First-principles data

hybrid DFT (HSE06) predicts that PbMgSSe (R$\bar{3}$m) has a calculated band gap of 0.98 eV.